DFT results

## TiNbMoGa [P4mm]
r2SCAN meta-GGA results
lattice constant a: 3.276 Å
lattice parameter c: 6.016 Å
crystal density: 7.880 g/cm^3
average nearest-neighbor distance: 2.745 Å